Simulation summary

r2SCAN+rVV10 predicts that Ac2TiSeS4 in P21 has a V/N of 24 Å³/atom. DFT (r2SCAN) gives K2NaOsO6 in Fm-3m a net spin moment of 0.1 Bohr magnetons per atom. DFT (r2SCAN) predicts that RbIF8 in Amm2 has a calculated band gap of 2.5 eV. DFT (r2SCAN) gives AgIn2PSe2 in I-4m2 a net spin moment of 0.0 Bohr magnetons per atom. DFT (r2SCAN) gives Cs2InBi in I-4 (no spin) a ΔH_f of -0.4 eV per atom. DFT (r2SCAN) gives SrCu4As2 in R-3m a theoretical density of 6.93 g/cm³, an energy above the lowest-energy combination of other phases of 28 meV per atom, a cohesive energy E_c of 3.71 eV per atom and a N(E_F) of 0.21 per eV per atom. r2SCAN+D4 gives PCl5 in Cmm2 a V/N of 29 Å³/atom. r2SCAN+rVV10 gives LiGaS2 in P3121 a ΔH_f of -1.1 eV per atom. r2SCAN+D4 predicts that (Se5S3)(Br2)2 in Cm has a theoretical density of 3.46 g/cm³ and an energy above the lowest-energy combination of other phases of 102 meV per atom. r2SCAN+rVV10 predicts that K4ZnSb2 in R-3m has a calculated band gap of 1.3 eV. hybrid DFT (HSE06) predicts that CsNiCl3 in P63/mmc has a net spin moment of 0.0 Bohr magnetons per atom. DFT-PBE predicts that Zn2TaN3 in Cmc21 has a calculated E_g (direct) of 2.39 eV. hybrid DFT (HSE06) predicts that ordered Hg0.5Cd0.5Te in R32 has a calculated band gap of 0.7 eV. DFT (r2SCAN) gives U3Rh4Ge4 in I-43m a net spin moment of 0.9 Bohr magnetons per atom. DFT-PBEsol predicts that Li4NdPt2 in P42/mnm has a theoretical density of 7.89 g/cm³ and a N(E_F) of 0.29 per eV per atom. DFT (r2SCAN) gives Ag6GeO4I2 in R3 a V/N of 20 Å³/atom. r2SCAN+rVV10 gives TlZr2N2 in I4/mmm a theoretical density of 8.34 g/cm³, an energy above the lowest-energy combination of other phases of 386 meV per atom, a cohesive energy E_c of 6.01 eV per atom and a N(E_F) of 0.43 per eV per atom. hybrid DFT (HSE06) gives Na3TaS4 in I-43m a calculated E_g (direct) of 3.14 eV. DFT (r2SCAN) predicts that Rb3ZrBBr10 in R3m has a V/N of 46 Å³/atom. r2SCAN+rVV10 predicts that TlV3O6(SeO3)2 in P63 has a compression modulus of 46 GPa. DFT-PBE predicts that LaCoGe3 in I4mm has a theoretical density of 7.29 g/cm³, an energy above the lowest-energy combination of other phases of -73 meV per atom, a cohesive energy E_c of 4.70 eV per atom and a N(E_F) of 0.39 per eV per atom. r2SCAN+U gives FeNbO4 in C2/m a calculated band gap of 2.2 eV. Experimentally, FeNbO4 (phase not stated) has an optical gap of 2.05 eV (indirect, photoelectrolysis quantum efficiency). DFT (r2SCAN) predicts that BaCd2 in Imma has a ΔH_f of -0.4 eV per atom. the learned potential PET-MAD (on structures that it relaxed and DFT didn't) predicts that LuYF6 in P-1 (ion: F, by: vacancy) has an activation energy for F vacancy hopping (machine-learned force field) of 0.39 eV and a F vacancy migration barrier for 3D diffusion (machine-learning potential) of 0.58 eV.